[hybrid DFT (HSE06)] AgCd2GaTe4 (#8): calculated minimum direct band gap = 0.39 eV
[r2SCAN+rVV10] RbCeTe2(10-14) surface (#166): surface energy per unit area = 0.4 J/m²
[r2SCAN+D4] Bi2TeSe5 (#11): volume per atom = 33 Å³ per atom
[hybrid DFT (HSE06)] Sc2Si2O7 (P-1): calculated energy gap = 5.8 eV
[hybrid DFT (HSE06)] BaSrHfSnO6 (#216): calculated energy gap = 5.9 eV
[r2SCAN, from the optical spectrum] Fe5Co6Al (#164): Drude plasma frequency = 5.79 eV
[DFT-PBEsol] PtGe2 (#58): compression modulus = 132 GPa
[hybrid DFT (HSE06)] PdSnF6 (#148), temperature: 300 (remark: without scattering by spins): largest eigenvalue of the κ_l tensor at room temperature (HSE06 + BTE) = 4.30 W/m·K, Tr(κ_L)/3 of the isotope-pure crystal at room temperature from the phonon Boltzmann equation with HSE06 = 3.55 W/m·K, lattice contribution to the a-axis thermal conductivity at room temperature (HSE06 + BTE) = 3.16 W/m·K, HSE06 phonon thermal conductivity in the b direction at room temperature from Boltzmann transport theory = 3.16 W/m·K, component of the lattice thermal conductivity tensor along c at room temperature (DFT-HSE06, BTE) = 4.30 W/m·K
[r2SCAN, with independent particles] tetradymite-type Hf2PTe2, gap: HSE06: film thickness required to reach an optical density of 3 at 193 nm = 60 nm, film refractive index at 193 nm = 2.02, 193 nm k value of the film = 1.77
[DFT (r2SCAN)] Th5Sc3 (#123): calculated energy gap = 0.0 eV
[Boltzmann equation in r2SCAN] Cs2TcF6 (#164): proportion of the phonon thermal conductivity due to interband tunnelling at room temperature in r2SCAN = 17.25 %, mean fractional phonon linewidth ⟨Γ/ω⟩ at room temperature from r²SCAN = 6.7 %
[DFT (r2SCAN)] MnCu3 (Pm-3m): shear elastic modulus = 54 GPa, Young's modulus = 142 GPa
[r2SCAN+rVV10] HgCd7Te8 (#216): shear elastic modulus = 14 GPa, Young's modulus = 37 GPa
[DFT (r2SCAN)] BaPb (#63): magnetic moment = 0.0 μ_B/atom
[Boltzmann equation in PET-OMat, on a structure that the potential relaxed and DFT didn't] NaGd2Te3 (#71), temperature: 300 (remark: without scattering by electrons or spins; metallic, and in good metals electrons carry most of the heat; the lattice part leaves out scattering by electrons, so may be too high): average lattice thermal conductivity at room temperature from the Boltzmann transport equation with a machine-learned potential = 5.30 W/m·K, lattice thermal conductivity along the most conductive direction at room temperature from the Boltzmann transport equation with a machine-learned potential = 7.22 W/m·K, lattice thermal conductivity along the least conductive direction at room temperature (BTE, machine-learned potential) = 3.51 W/m·K, ratio of κ_L along the most conductive direction to that along the least conductive at room temperature (Boltzmann transport, ML interatomic potential) = 2.06, isotopically pure mean κ_L at room temperature (MLIP, BTE) = 5.37 W/m·K, phonon thermal conductivity along a at room temperature from the BTE with MLIP force constants = 5.16 W/m·K
[r2SCAN, harmonic] CdHfO3 (#62): lowest zone-centre optical mode frequency calculated with r2SCAN (negative if imaginary) = 37 1/cm, maximum Γ-point phonon frequency ω_max (r²SCAN, no non-analytic term correction) = 775 1/cm, lowest phonon frequency at cell-doubling wave vectors from r2SCAN (negative values denote imaginary modes) = 43 1/cm, softest unstable phonon frequency calculated with the r2SCAN functional (negative, or 0 if there is none) = 0 1/cm, phonon cutoff frequency from r2SCAN = 775 1/cm, average phonon frequency (r2SCAN) = 299 1/cm